First-principles data

compound	functional	remark	result
the gas-phase ligand exchange HfCl4 + GeH4 → HfHCl3 + GeH3Cl	PBE0-D3(BJ)//ωB97X-D3(BJ)	not checked against measurements	Δ_rH(298 K) 133.3 kJ mol⁻¹
gas-phase formation of SiH3Cl and AlH2(CH3) from SiH2ClCH3 and AlH3 via ligand exchange	PBE0-D3(BJ)//ωB97X-D3(BJ)	not checked against measurements	Δ_rH(298 K) 8.0 kJ mol⁻¹
gas-phase proton-transfer reaction SiH(CH3)3 + CH3SH → SiH(CH3)2(SCH3) + CH4	PW6B95-D3(BJ)//ωB97X-D3(BJ)	-	Δ_rH(298 K) -66.2 kJ mol⁻¹
the gas-phase oxidative addition Ni(CO)3 + Cl2 → NiCl2(CO)3	ωB97M-V//ωB97X-D3(BJ)	this method missed its lab check on transition metals' reaction enthalpies	Δ_rH(298 K) -195.6 kJ mol⁻¹; reaction Gibbs energy Δ_rG at 100 °C and 1 bar -157.6 kJ mol⁻¹; reaction Gibbs energy Δ_rG at 200 °C and 1 bar -146.5 kJ mol⁻¹; reaction Gibbs energy Δ_rG at 300 °C and 1 bar -135.5 kJ mol⁻¹; reaction Gibbs energy Δ_rG at 400 °C and 1 bar -124.5 kJ mol⁻¹